Calculated properties

ZnGeTeO6 (space group P-31c) by r2SCAN shifted to the HSE06 gap => n$_∞$ 1.92, ion-clamped dielectric constant 3.70, refractive index at 589 nm 1.95, long-wavelength birefringence 0.073, refractive-index anisotropy at 589 nm 0.074, reciprocal dispersive power 41
Mg(VO)2(PO4)2 (space group C2/m) by r2SCAN+U shifted to the HSE06 gap => n$_∞$ 1.75, ion-clamped dielectric constant 3.05, refractive index at 589 nm 1.77, long-wavelength birefringence 0.126, refractive-index anisotropy at 589 nm 0.133, reciprocal dispersive power 42
astatine iodide (space group Cmcm, No. 63) by r2SCAN+rVV10 shifted to the HSE06 gap => n$_∞$ 2.87, ion-clamped dielectric constant 8.22, refractive index at 589 nm 3.70, long-wavelength birefringence 1.634, refractive-index anisotropy at 589 nm 2.760, threshold energy for direct absorption of 1 per micrometer 2.27 eV
LiLuSe2 (space group R-3m) by r2SCAN shifted to the HSE06 gap => n$_∞$ 2.46, ion-clamped dielectric constant 6.06, refractive index at 589 nm 2.61, long-wavelength birefringence 0.109, refractive-index anisotropy at 589 nm 0.148, threshold energy for direct absorption of 1 per micrometer 3.88 eV
La$_3$O$_9$Re$_2$ (space group P$\bar{1}$, No. 2) by r2SCAN shifted to the HSE06 gap => n$_∞$ 2.48, ion-clamped dielectric constant 6.17, refractive index at 589 nm 2.60, long-wavelength birefringence 0.209, refractive-index anisotropy at 589 nm 0.593, threshold energy for direct absorption of 1 per micrometer 1.31 eV
MgMn$_2$Na$_3$O$_6$ (space group P1, No. 1) by r2SCAN+U shifted to the HSE06 gap => n$_∞$ 2.00, ion-clamped dielectric constant 4.00, refractive index at 589 nm 2.09, long-wavelength birefringence 0.203, refractive-index anisotropy at 589 nm 0.236, threshold energy for direct absorption of 1 per micrometer 2.61 eV
Ca$_2$N$_3$W (space group P$\bar{1}$, No. 2) by r2SCAN shifted to the HSE06 gap => n$_∞$ 2.52, ion-clamped dielectric constant 6.37, refractive index at 589 nm 2.83, long-wavelength birefringence 0.274, refractive-index anisotropy at 589 nm 0.398, threshold energy for direct absorption of 1 per micrometer 1.91 eV
GaNb$_3$O$_9$ (space group Pmc2$_1$, No. 26) by r2SCAN shifted to the HSE06 gap => n$_∞$ 2.21, ion-clamped dielectric constant 4.90, refractive index at 589 nm 2.28, long-wavelength birefringence 0.100, refractive-index anisotropy at 589 nm 0.117, reciprocal dispersive power 23
BiBr$_6$Dy (space group C2, No. 5) by r2SCAN+rVV10 shifted to the HSE06 gap => n$_∞$ 2.07, ion-clamped dielectric constant 4.30, refractive index at 589 nm 2.16, long-wavelength birefringence 0.053, refractive-index anisotropy at 589 nm 0.063, reciprocal dispersive power 16
B$_3$CsF$_2$H$_2$O$_5$ (space group P2$_1$/c, No. 14) by r2SCAN shifted to the HSE06 gap => n$_∞$ 1.47, ion-clamped dielectric constant 2.15, refractive index at 589 nm 1.48, long-wavelength birefringence 0.045, refractive-index anisotropy at 589 nm 0.046, reciprocal dispersive power 90
Cs$_2$O$_8$P$_2$Th (space group I4$_1$/amd, No. 141) by r2SCAN shifted to the HSE06 gap => n$_∞$ 1.67, ion-clamped dielectric constant 2.78, refractive index at 589 nm 1.68, long-wavelength birefringence 0.016, refractive-index anisotropy at 589 nm 0.017, reciprocal dispersive power 61
Sr5(PO4)3Br (space group P63/m) by r2SCAN shifted to the HSE06 gap => n$_∞$ 1.70, ion-clamped dielectric constant 2.88, refractive index at 589 nm 1.71, long-wavelength birefringence 0.011, refractive-index anisotropy at 589 nm 0.012, reciprocal dispersive power 64
MnIn2F4 (space group I4/mmm) by r2SCAN+U shifted to the HSE06 gap => n$_∞$ 1.99, ion-clamped dielectric constant 3.97, refractive index at 589 nm 2.10, long-wavelength birefringence 0.007, refractive-index anisotropy at 589 nm 0.015, reciprocal dispersive power 12
K3La2CeO6 (space group C2/m) by r2SCAN+U shifted to the HSE06 gap => n$_∞$ 1.82, ion-clamped dielectric constant 3.33, refractive index at 589 nm 1.86, long-wavelength birefringence 0.091, refractive-index anisotropy at 589 nm 0.099, threshold energy for direct absorption of 1 per micrometer 3.10 eV
barium tungstate (space group P2$_1$/c, No. 14) by r2SCAN shifted to the HSE06 gap => n$_∞$ 2.04, ion-clamped dielectric constant 4.15, refractive index at 589 nm 2.08, long-wavelength birefringence 0.069, refractive-index anisotropy at 589 nm 0.077, reciprocal dispersive power 32 [measured: BaWO4 (tetragonal, I41/a): refractive index = 1.84 (at 1064 nm)]
TlSm2F7 (space group Cmmm) by r2SCAN shifted to the HSE06 gap => n$_∞$ 1.56, ion-clamped dielectric constant 2.42, refractive index at 589 nm 1.57, long-wavelength birefringence 0.010, refractive-index anisotropy at 589 nm 0.011, reciprocal dispersive power 56